First-principles data

According to r2SCAN, Tl₂PtTe₃O₁₂ [R3̄m] has a ΔE_hull of 0.0 meV per atom, an atomization energy per atom of 3.79 eV/atom, a ρ of 7.59 g/cm3 and a SOC-corrected formation energy of -0.947 eV/atom.
At the r2SCAN level, intermetallic SmPtSn [Pnma] shows an Im ε_inter at ħω = 3 eV of 10 and an Im ε_inter at ħω = 5 eV of 9.2.
According to r2SCAN, La₂MnIr₃As₄ (lanthanum manganese iridium arsenide) [P4̄m2] has an unscreened plasma frequency of 3.08 eV, a Fermi velocity vF (rms) of 4.29 ×10⁵ m/s, a product of resistivity and mean free path of 23.4 ×10⁻¹⁶ Ω m², a ħω_p,min of 2.22 eV, a maximum plasma energy ħω_p of 3.44 eV and a ρ × λ (best axis) of 19.2 ×10⁻¹⁶ Ω m².
According to r²SCAN+rVV10, AcPdSb [P63/mmc] has a reflectance at 450 nm of 35 %, a reflectance at 550 nm of 46 %, a reflectance at 633 nm of 50 % and a reflectance at 650 nm of 51 %.